DFT results

Crystal; Symmetry; Case; Functional; Result
triclinic Nb2Ta5Ti5; P-1; -; r2SCAN; "states at the Fermi level per eV per atom of its element (Ti 3d) 1.60; states at the Fermi level per eV per atom of its element (Ta 5d) 1.04; states at the Fermi level per eV per atom of its element (Nb 4d) 1.12"
orthorhombic GaSi3Y2; Imm2; -; r2SCAN; "electrons per atom (filled shells, Y 4d) 2.2; band centre from the Fermi level (filled shells, Y 4d) -2.99 eV; electrons per atom (filled shells, Ga 4s) 1.0; band centre from the Fermi level (filled shells, Ga 4s) -8.62 eV; electrons per atom (filled shells, Ga 4p) 2.4; band centre from the Fermi level (filled shells, Ga 4p) -4.29 eV"
orthorhombic Al9Ba3Cu2; Immm; -; r2SCAN; "shear modulus 37.3 GPa; Young's modulus 89.4 GPa; Poisson ratio 0.20; density 3.96 g/cm³; hydrostatic bulk modulus 47.7 GPa; universal anisotropy index 0.26"
PrZn3; Pnma; -; r2SCAN; "colour CIELAB (L*) 79; colour CIELAB (a*) 3; colour CIELAB (b*) -1; colour CIELAB (C*) 3"
monoclinic CoPd5Se12; C2/m; -; r²SCAN+rVV10; "states at the Fermi level per eV per atom of its element (Co 3d) 0.29; states at the Fermi level per eV per atom of its element (Pd 4d) 0.059; states at the Fermi level per eV per atom of its element (Se 4p) 0.19"
monoclinic Br6EuPt; C2/c; -; r²SCAN+rVV10; net magnetic moment 0.9 μB/atom
orthorhombic Pd2PtSn2; Cmc21; -; r2SCAN; "states at the Fermi level per eV per atom of its element (Pd 4d) 0.21; states at the Fermi level per eV per atom of its element (Pt 5d) 0.27; states at the Fermi level per eV per atom of its element (Sn 5s) 0.082; states at the Fermi level per eV per atom of its element (Sn 5p) 0.35"
tetragonal AgCuF6Fr2; I4/mmm; -; r2SCAN; "quadrupole coupling size (Cu) 1.24 MHz; highest NQR line (Cu) 0.622 MHz"
YAcGeO5; C2/c; -; r2SCAN; "quadrupole coupling size (Ge) 14.3 MHz; highest NQR line (Ge) 2.37 MHz"
tetragonal Hf4NiP; P4/mcc; -; r2SCAN; "unscreened plasma energy of free electrons 3.00 eV; least unscreened plasma energy over polarisations 2.59 eV; lowest plasmon 19.16 eV; plasmonic quality −ε1/ε2 at 633 nm 0.01; sunlight absorbed by an opaque piece 41 %; daylight through a 10 nm film 25 %"
monoclinic FeGdO3Rb; P21/m; 155Gd Mössbauer parameters; r2SCAN; "isomer shift against a source in SmPd3 (Gd) 0.54 mm/s; quadrupole coupling (Gd) 8.86 mm/s; field gradient Vzz (Gd) 20.1 ×10²¹ V/m²; field gradient's asymmetry (Gd) 0.98"
tetragonal AlInSb2; P-4m2; -; r²SCAN+rVV10; "bulk over shear modulus 1.93; longitudinal sound speed 4.16 km/s; transverse sound speed 2.31 km/s; mean sound speed 2.57 km/s; Debye temperature 241 K; minimum lattice thermal conductivity 0.49 W/(m K)"